Computed values

a Bi₂Te₃(0001)/rhombohedral LaAlO₃(011̄2) stack was studied in r²SCAN+rVV10, where its shortest distance across equals 2.05 Å. Within a dielectric-dependent hybrid + SOC, the Sr₀.₅Ca₀.₅SnO₃–LaScO₃ heterointerface grown on Sr₀.₅Ca₀.₅SnO₃(001) (remark: this method failed a lab check: barrier for electrons) is found to have an electron barrier from the first layer into the second of 2.34 eV.